## L12 La3In (Pm-3m), (111) surface, 5.9 Å film
DFT-r2SCAN results
E_vac − EF: 3.1 eV

## orthorhombic TiNbGa₂ (110) (No. 47), 6.8 Å film
PW91 results
density of states N(E) averaged over approximately EF ± 0.2 eV: 0.893 states/eV per atom

## diamond cubic Si (Fd-3m), (111) surface, 9.4 Å film, hydrogen-capped
DFT-r2SCAN results
ionization energy: 5.0 eV

## orthorhombic Mg₃Cu₅ (010) (No. 38), 6.0 Å film
DFT-PBEsol results
remark: doubtful: the k-mesh, or the interpolation on it, may be too coarse
density of states N(E) averaged over approximately EF ± 0.2 eV: 0.437 states/eV per atom

## rhombohedral Ag₃TeS₃Cl (No. 160)
DFT-PBE results
cell volume per atom: 26 Å³ per atom

## rhombohedral TiNiSi₄ (No. 166)
DFT-PBE results
cell parameter a: 3.672 Å
c-axis lattice parameter: 22.91 Å

## rocksalt PbSe (001) (No. 225), 9.3 Å film
HSE06@PBE results
ionization energy: 4.8 eV

## hexagonal Ca₃S₂Se (112̄0) (No. 187), 4.0 Å film
DFT-r2SCAN results
mean nearest-neighbour (NN) spacing: 2.678 Å
separation of the film's two opposite outermost atomic planes: 2.583 Å
smallest interatomic separation: 2.638 Å

## BCT-ZnO (100), 11.0 Å film
MS2 results
ionization energy: 5.7 eV
measured: ZnO (P63mc): ionisation energy 7.92 eV

## orthorhombic TiVSi₄ (110) (No. 22), 4.0 Å film
DFT-PBEsol results
E_vac − EF: 4.0 eV

## rhombohedral In₂Ga₂As₃Sb (No. 160)
DFT (LDA) results
remark: doubtful
density of states N(E) averaged over approximately EF ± 0.4 eV: 0.047 states/eV per atom

## GeSiO4 (P-421m), (100) surface, 6.5 Å film
DFT (LDA) results
calculated band-gap energy: 2.9 eV

## rhombohedral Ti₃Cr₂N₅ (No. 166)
vdW-DF2 results
remark: not the ground state
density of states N(E) averaged over approximately EF ± 0.4 eV: 0.410 states/eV per atom
spin polarization near EF: 4.86 %
maximum atom-resolved spin moment: 2.446 μ_B

## trigonal ScIn₂Al₃N₆ (No. 157), neutral indium vacancy (VIn), 36-atom cell, from the pure elements
DFT-PBEsol results
energy of formation: 6.2 eV

## monoclinic In₂Ga₂As₃P (No. 6)
PET-OMat-S (machine-learned potential) results
ΔEf: -0.3 eV per atom

## orthorhombic TiSi₂O₆ (No. 21)
DFT-PBEsol results
cell parameter a: 5.155 Å
unit-cell parameter b: 9.433 Å
c-axis lattice parameter: 5.827 Å
volumetric mass density: 2.344 g/cc
mean nearest-neighbour (NN) spacing: 1.643 Å
average distance from Si to its 4 nearest neighbors: 1.623 Å

## orthorhombic Ga₂AlAsSb₂ (100) (No. 44), 8.6 Å film
DFT-PBE results
ionization energy: 4.7 eV

## orthorhombic TiCrH (110) (No. 38), 8.7 Å film
DFT-PBEsol results
remark: doubtful
density of states N(E) averaged over approximately EF ± 0.2 eV: 0.872 states/eV per atom

## GaSBr, 2D slab
PBEsol+D3(BJ) results
ionization energy: 6.3 eV

## TiO₂, (001)-oriented slab, about 9 Å thick
DFT (LDA) results
calculated Eg^dir: 2.732 eV

## monoclinic AgAl₅ (001) (No. 10), 13.9 Å film
PBE+D3(BJ) results
E_vac − EF: 4.3 eV

## WMo (Cmmm), (100) surface, 7.9 Å film
vdW-DF-cx results
E_vac − EF: 3.5 eV

## hexagonal Y₂O₃ (No. 164), neutral oxygen vacancy (VO) (4-fold site), 30-atom cell
DFT (LDA) results
calculated largest Eg near the Fermi energy: 2.859 eV
calculated occupied-unoccupied gap: 0.899 eV
measured: undoped Y2O3 (cubic, Ia-3): band gap 5.6 eV

## Ga3P2Sb (Imm2), (010) surface, 12.2 Å film
DFT-HSE06 results
EA: 3.8 eV